Computed values

Formula  Space group  System  Theory  Remark  Result
Cr6RuIrN2  P4/mmm  +3% biaxial strain in the (001) plane, other dimensions held  MACE-MPA-0 (machine-learned potential)  -  energy relative to the unstrained cell 28.11 meV/atom; mean in-plane stress, positive in tension 11.85 GPa
Ge3Si3N8  Pm, No. 6  +1.6% biaxial strain in the (001) plane, other dimensions held  PET-OMAD-S (machine-learned potential)  -  energy relative to the unstrained cell 8.686 meV/atom; mean in-plane stress, positive in tension 7.398 GPa
Ca2Rb2AsSb  P4mm, No. 99  +1.5% biaxial strain in the (001) plane  LDA  -  energy relative to the unstrained cell 1.789 meV/atom; mean in-plane stress, positive in tension 0.527 GPa
Al10MoNi  P312, No. 149  -1% biaxial strain in the (0001) plane  PET-MAD-S 1.6 (machine-learned potential)  -  energy relative to the unstrained cell 2.221 meV/atom; mean in-plane stress, positive in tension -2.571 GPa
GeSi2N4  Imma, No. 74  +1.6% biaxial strain in the (001) plane, other dimensions held  SevenNet-0 (machine-learned potential)  -  energy relative to the unstrained cell 9.076 meV/atom; mean in-plane stress, positive in tension 9.646 GPa
zinc-blende SnGe  -  +1.5% shear strain between [110] and [001]  GFN1-xTB (tight binding)  -  energy relative to the unstrained cell 0.462 meV/atom; shear stress 0.373 GPa
Fe6Co5Ni  Pmmm  -0.8% uniaxial strain along [010]  EAM (force field)  -  energy relative to the unstrained cell 0.149 meV/atom; uniaxial stress, positive in tension -0.519 GPa
beta-quartz SiO2  -  -1% uniaxial strain along [11-20]  PBEsol  -  energy relative to the unstrained cell 0.587 meV/atom; uniaxial stress, positive in tension -1.210 GPa
Al2AsP  P3m1, No. 156  +3% biaxial strain in the (10-10) plane, other dimensions held  PBE  -  energy relative to the unstrained cell 20.91 meV/atom; mean in-plane stress, positive in tension 4.783 GPa
Ti3HfO8  Cm, No. 8  -1% biaxial strain in the (100) plane  GFN1-xTB (tight binding)  -  energy relative to the unstrained cell 1.222 meV/atom; mean in-plane stress, positive in tension -1.754 GPa
Ti3ZrO8  C222, No. 21  +1% uniaxial strain along [001]  PBE  -  energy relative to the unstrained cell 0.565 meV/atom; uniaxial stress, positive in tension 1.486 GPa
CuAu-ordered GaInSb2  -  +1.2% uniaxial strain along [100]  PBEsol  -  energy relative to the unstrained cell 0.745 meV/atom; uniaxial stress, positive in tension 0.708 GPa
HfZrTi2O8  C222  +4.5% biaxial strain in the (001) plane, other dimensions held  PBE  -  energy relative to the unstrained cell 55.27 meV/atom; mean in-plane stress, positive in tension 14.22 GPa
Hg2BaAs2  I4/mmm, No. 139  -2.4% uniaxial strain along [110]  PET-OMAD-S (machine-learned potential)  -  energy relative to the unstrained cell 1.945 meV/atom; uniaxial stress, positive in tension -1.047 GPa
LiKSe  P4/nmm, No. 129  +1.6% uniaxial strain along [100], other dimensions held  PBE  -  energy relative to the unstrained cell 0.914 meV/atom; uniaxial stress, positive in tension 0.738 GPa
HgCs2GeCl6  Amm2, No. 38  +0.75% uniaxial strain along [001]  PET-OMAD-S (machine-learned potential)  -  energy relative to the unstrained cell 0.124 meV/atom; uniaxial stress, positive in tension 0.174 GPa
In3PAs2  Pmm2, No. 25  +1% biaxial strain in the (001) plane  GFN1-xTB (tight binding)  -  energy relative to the unstrained cell 0.877 meV/atom; mean in-plane stress, positive in tension 0.519 GPa
MoW3Si8  P2/m, No. 10  +3% biaxial strain in the (010) plane  PET-MAD-S 1.6 (machine-learned potential)  -  energy relative to the unstrained cell 35.97 meV/atom; mean in-plane stress, positive in tension 13.63 GPa
B3N2P  Imm2, No. 44  +0.8% uniaxial strain along [100]  LDA  -  energy relative to the unstrained cell 0.824 meV/atom; uniaxial stress, positive in tension 4.550 GPa
NiSi2  Fm-3m, No. 225  -2.25% uniaxial strain along [110], other dimensions held  GFN1-xTB (tight binding)  -  energy relative to the unstrained cell 3.030 meV/atom; uniaxial stress, positive in tension -2.976 GPa
NiRuSi2  P21, No. 4  +2% uniaxial strain along [010]  PBEsol  -  energy relative to the unstrained cell 3.080 meV/atom; uniaxial stress, positive in tension 4.139 GPa
SnGeO4  Cmmm, No. 65  +1% biaxial strain in the (001) plane  rigid-ion Morse (force field)  -  energy relative to the unstrained cell 3.081 meV/atom; mean in-plane stress, positive in tension 4.565 GPa
Ta4AlC3  P63/mmc  -2.4% biaxial strain in the (0001) plane  r2SCAN  doubtful  energy relative to the unstrained cell 24.38 meV/atom
Al2GaInN4  I-4, No. 82  -2.4% uniaxial strain along [100]  LDA  -  energy relative to the unstrained cell 3.106 meV/atom; uniaxial stress, positive in tension -3.448 GPa
HfSiC2  P63mc, No. 186  -0.8% biaxial strain in the (0001) plane  PBE  -  energy relative to the unstrained cell 2.110 meV/atom; mean in-plane stress, positive in tension -2.702 GPa
cubic TiSrO3  -  +2% biaxial strain in the (110) plane, other dimensions held  rigid-ion Morse (force field)  -  energy relative to the unstrained cell 11.69 meV/atom; mean in-plane stress, positive in tension 7.391 GPa
PbCa2BaO  P4/mmm, No. 123  +1% biaxial strain in the (100) plane  SevenNet-0 (machine-learned potential)  -  energy relative to the unstrained cell 0.967 meV/atom; mean in-plane stress, positive in tension 0.550 GPa
SnTi2Sr3O9  P4/mmm, No. 123  -1.2% uniaxial strain along [100]  MACE-MPA-0 (machine-learned potential)  -  energy relative to the unstrained cell 1.512 meV/atom; uniaxial stress, positive in tension -3.213 GPa
Fe2Se3O9  P63/m, No. 176  +3% uniaxial strain along [0001]  CHGNet 0.3.0 (machine-learned potential)  not the ground state  energy relative to the unstrained cell 2.963 meV/atom; uniaxial stress, positive in tension 1.944 GPa
Zr3HfN4  R-3m, No. 166  -0.75% uniaxial strain along [0001]  PBEsol  doubtful  energy relative to the unstrained cell 0.771 meV/atom
MnO  R-3m, No. 166  +2% uniaxial strain along [11-20], other dimensions held  PET-OMat-S (machine-learned potential)  doubtful  energy relative to the unstrained cell 3.181 meV/atom; uniaxial stress, positive in tension 4.385 GPa
NaCl-type InSb  -  -1% uniaxial strain along [111]  PBEsol  -  energy relative to the unstrained cell -0.048 meV/atom; uniaxial stress, positive in tension -0.101 GPa